Computed values

At the a collision-limit estimate on ωB97M(2)//PBE0-D3(BJ) level, the gas-phase reaction Ti(OH)3 → Ti(OH)2 + OH (remark: not checked against measurements) shows an upper bound on log10(k∞/s⁻¹) at 200 °C of -37.7, an upper bound on log10(k∞/s⁻¹) at 300 °C of -28.2 and an upper bound on log10(k∞/s⁻¹) at 400 °C of -21.6.

According to a collision-limit estimate on ωB97M(2)//PBE0-D3(BJ), the gas-phase reaction SnCl2(OH)2 → SnCl2(OH) + OH (remark: not checked against measurements) has an upper bound on log10(k∞/s⁻¹) at 200 °C of -22.4, an upper bound on log10(k∞/s⁻¹) at 300 °C of -15.3 and an upper bound on log10(k∞/s⁻¹) at 400 °C of -10.4.

At the a collision-limit estimate on ωB97M-V//PBE0-D3(BJ) level, the gas-phase reaction GeHI3 → GeI3 + H (remark: not checked against measurements) shows an upper bound on log10(k∞/s⁻¹) at 200 °C of -15.3, an upper bound on log10(k∞/s⁻¹) at 300 °C of -9.7 and an upper bound on log10(k∞/s⁻¹) at 400 °C of -5.7.

At the a collision-limit estimate on ωB97M(2)//PBE0-D3(BJ) level, the gas-phase reaction Ru(tfac)3 → Ru(tfac)2 + tfac (tfac: trifluoroacetylacetonato) (remark: not checked against measurements) shows an upper bound on log10(k∞/s⁻¹) at 200 °C of -17.3, an upper bound on log10(k∞/s⁻¹) at 300 °C of -10.5 and an upper bound on log10(k∞/s⁻¹) at 400 °C of -5.7.

At the a collision-limit estimate on r²SCAN-D4//PBE0-D3(BJ) level, the gas-phase reaction RhCl(cod) → RhCl + cod (cod: 1,5-cyclooctadiene) (remark: not checked against measurements; spin-orbit coupling is treated only roughly) shows an upper bound on log10(k∞/s⁻¹) at 200 °C of -21.3, an upper bound on log10(k∞/s⁻¹) at 300 °C of -14.2 and an upper bound on log10(k∞/s⁻¹) at 400 °C of -9.3.

At the a collision-limit estimate on CCSD(T)//PBE0-D3(BJ) level, the gas-phase reaction BMe2(NC4H8) → BMe2 + NC4H8 (NC4H8: pyrrolidino) (remark: not checked against measurements) shows an upper bound on log10(k∞/s⁻¹) at 200 °C of -37.2, an upper bound on log10(k∞/s⁻¹) at 300 °C of -27.1 and an upper bound on log10(k∞/s⁻¹) at 400 °C of -20.0.

At the a collision-limit estimate on PBE0-D3(BJ) level, the gas-phase reaction CH3F → CH2F + H (remark: not checked against measurements) shows an upper bound on log10(k∞/s⁻¹) at 200 °C of -27.7, an upper bound on log10(k∞/s⁻¹) at 300 °C of -19.8 and an upper bound on log10(k∞/s⁻¹) at 400 °C of -14.3.

At the a collision-limit estimate on CCSD(T)//PBE0-D3(BJ) level, the gas-phase reaction ZnPh2 → ZnPh + Ph (remark: not checked against measurements) shows an upper bound on log10(k∞/s⁻¹) at 200 °C of -20.5, an upper bound on log10(k∞/s⁻¹) at 300 °C of -13.5 and an upper bound on log10(k∞/s⁻¹) at 400 °C of -8.5.

According to a collision-limit estimate on PBE0-D3(BJ), the gas-phase reaction [GaH2(OiPr)]2 → 2 GaH2(OiPr) (remark: not checked against measurements) has an upper bound on log10(k∞/s⁻¹) at 200 °C of -0.3, an upper bound on log10(k∞/s⁻¹) at 300 °C of 3.4 and an upper bound on log10(k∞/s⁻¹) at 400 °C of 5.9.

At the a collision-limit estimate on ωB97M(2)//PBE0-D3(BJ) level, the gas-phase reaction InH2(NiPr2) → InH2 + NiPr2 (remark: not checked against measurements) shows an upper bound on log10(k∞/s⁻¹) at 200 °C of -11.0, an upper bound on log10(k∞/s⁻¹) at 300 °C of -5.8 and an upper bound on log10(k∞/s⁻¹) at 400 °C of -2.2.

At the a collision-limit estimate on PBE0-D3(BJ) level, the gas-phase reaction Ga(guan)3 → Ga(guan)2 + guan (guan: N,N'-diisopropyl-2-dimethylamidoguanidinato) (remark: not checked against measurements) shows an upper bound on log10(k∞/s⁻¹) at 200 °C of -11.6, an upper bound on log10(k∞/s⁻¹) at 300 °C of -5.6 and an upper bound on log10(k∞/s⁻¹) at 400 °C of -1.5.

According to a collision-limit estimate on PBE0-D3(BJ), the gas-phase reaction HfF4(NH3) → HfF4 + NH3 (remark: not checked against measurements) has an upper bound on log10(k∞/s⁻¹) at 200 °C of 6.2, an upper bound on log10(k∞/s⁻¹) at 300 °C of 8.0 and an upper bound on log10(k∞/s⁻¹) at 400 °C of 9.3.

At the a collision-limit estimate on CCSD(T)//PBE0-D3(BJ) level, the gas-phase reaction SeHMe → SeH + Me (remark: not checked against measurements) shows an upper bound on log10(k∞/s⁻¹) at 200 °C of -12.0, an upper bound on log10(k∞/s⁻¹) at 300 °C of -6.9 and an upper bound on log10(k∞/s⁻¹) at 400 °C of -3.4.

At the a collision-limit estimate on ωB97M-V//PBE0-D3(BJ) level, the gas-phase reaction BiMe2(OSiMe3) → BiMe2 + OSiMe3 (remark: not checked against measurements) shows an upper bound on log10(k∞/s⁻¹) at 200 °C of -16.2, an upper bound on log10(k∞/s⁻¹) at 300 °C of -10.1 and an upper bound on log10(k∞/s⁻¹) at 400 °C of -5.7.

According to a collision-limit estimate on ωB97M-V//PBE0-D3(BJ), the gas-phase reaction As(NHtBu)3 → As(NHtBu)2 + NHtBu (remark: not checked against measurements) has an upper bound on log10(k∞/s⁻¹) at 200 °C of -8.3, an upper bound on log10(k∞/s⁻¹) at 300 °C of -3.1 and an upper bound on log10(k∞/s⁻¹) at 400 °C of 0.6.

At the a collision-limit estimate on ωB97M-V//PBE0-D3(BJ) level, the gas-phase reaction Pd(CO)4 → Pd(CO)3 + CO (remark: not checked against measurements; at the collision or kT/h limit) shows an upper bound on log10(k∞/s⁻¹) at 200 °C of 13.0 and an upper bound on log10(k∞/s⁻¹) at 300 °C of 13.1.